First-principles data

Task: estimate the HSE06 result for polar orthorhombic (Pca21) HfO2 with Sc on 6.25% of the cation sites and W on 3.12% of the cation sites (stress-free, one quasi-random Hf29Sc2WO64 cell) (remark: not checked against measurements).
Answer: mean high-frequency relative permittivity 4.47

Q: What does PBEsol give for Sc-doped tetragonal (P42/nmc) HfO2 with Sc on 6.25% of cation sites and compensating vacancies on 1.56% of O sites (clamped to the polar phase's (111) plane at +2% biaxial strain, in its own lowest orientation, one quasi-random Hf30Sc2O63 cell) (remark: not checked against measurements; the tetragonal cell is distorted, and is tetragonal only on average)?
A: The mean high-frequency relative permittivity is 5.06.

Task: estimate the PBEsol result for Y-doped tetragonal (P42/nmc) HfO2 with Y on 18.8% of cation sites and compensating vacancies on 4.69% of O sites (stress-free, one quasi-random Hf26Y6O61 cell) (remark: not checked against measurements; the tetragonal cell is distorted, and is tetragonal only on average; nearer to cubic than to tetragonal).
Answer: mean high-frequency relative permittivity 4.97

Task: estimate the LDA result for tetragonal (P42/nmc) Hf0.5Zr0.5O2 with Si on 3.12% of the cation sites (stress-free, one quasi-random Zr16Hf15SiO64 cell) (remark: not checked against measurements).
Answer: mean high-frequency relative permittivity 5.36

Q: What does LDA give for ZrO2, tetragonal, S.G. P42/nmc, 12.5% of cation sites occupied by Ce (clamped to the polar phase's (111) plane at 0% biaxial strain, in its own lowest orientation, one quasi-random Zr28Ce4O64 cell) (remark: not checked against measurements)?
A: The mean high-frequency relative permittivity is 5.90.

Q: What does PBEsol give for Pca2₁ ZrO2 with 12.5% Yb on cation sites, compensated by vacancies on 3.12% of O sites (stress-free, one quasi-random Zr28Yb4O62 cell) (remark: not checked against measurements)?
A: The mean high-frequency relative permittivity is 5.32.

Q: What does LDA give for P21/c ZrO2 with 6.25% of the cations replaced by Sr and 6.25% by Mo (stress-free, one quasi-random Zr28Sr2Mo2O64 cell) (remark: not checked against measurements)?
A: The mean high-frequency relative permittivity is 5.54.

Task: estimate the PBEsol result for tetragonal (P42/nmc) ZrO2 with Ti on 6.25% of the cation sites (clamped to the polar phase's (001) plane at 0% biaxial strain, in its own lowest orientation, one quasi-random Zr30Ti2O64 cell) (remark: not checked against measurements).
Answer: mean high-frequency relative permittivity 5.61

Task: estimate the PBEsol result for the tetragonal polymorph of HfO2 (P42/nmc) (clamped to the polar phase's (011) plane at +2% biaxial strain, in its own lowest orientation) (remark: not checked against measurements; the tetragonal cell is distorted, and is tetragonal only on average).
Answer: mean high-frequency relative permittivity 5.08

Q: What does r²SCAN give for ZrO2, tetragonal, S.G. P42/nmc, 3.12% of cation sites occupied by Te (stress-free, one quasi-random Zr31TeO64 cell) (remark: not checked against measurements)?
A: The mean high-frequency relative permittivity is 5.13.

Q: What does HSE06 give for HfO2:Al,Si (P21/c monoclinic), Al on 6.25% and Si on 3.12% of cation sites, compensating vacancies on 1.56% of O sites (stress-free, one quasi-random Hf29Al2SiO63 cell) (remark: not checked against measurements)?
A: The mean high-frequency relative permittivity is 4.13.

Task: estimate the r²SCAN+rVV10 result for Hf0.5Zr0.5O2 with the monoclinic P21/c structure and 25% cationic substitution by Ti (stress-free, one quasi-random Hf12Zr12Ti8O64 cell) (remark: not checked against measurements).
Answer: mean high-frequency relative permittivity 5.20

Q: What does r²SCAN+rVV10 give for the tetragonal polymorph of Hf0.75Zr0.25O2 (P42/nmc) (stress-free, one quasi-random Hf24Zr8O64 cell) (remark: not checked against measurements)?
A: The mean high-frequency relative permittivity is 4.85.

Task: estimate the PBEsol result for tetragonal (P42/nmc) HfO2 with Al on 6.25% of the cation sites, compensating vacancies on 1.56% of the O sites and uncompensated vacancies on 1.56% of the O sites (stress-free, one quasi-random Hf30Al2O62 cell) (remark: not checked against measurements; the tetragonal cell is distorted, and is tetragonal only on average; the cell is held, and may deform if free).
Answer: mean high-frequency relative permittivity 5.22

Q: What does PBEsol give for tetragonal (P42/nmc) HfO2 with Te on 12.5% of the cation sites (stress-free, one quasi-random Hf28Te4O64 cell) (remark: not checked against measurements; the tetragonal cell is distorted, and is tetragonal only on average)?
A: The mean high-frequency relative permittivity is 5.36.

Task: estimate the r²SCAN result for t-phase (P42/nmc) ZrO2 with Al and Si dopants on 6.25% and 3.12% of the cation sites and compensating vacancies on 1.56% of the O sublattice (stress-free, one quasi-random Zr29Al2SiO63 cell) (remark: not checked against measurements; the tetragonal cell is distorted, and is tetragonal only on average; the cell is held, and may deform if free).
Answer: mean high-frequency relative permittivity 4.87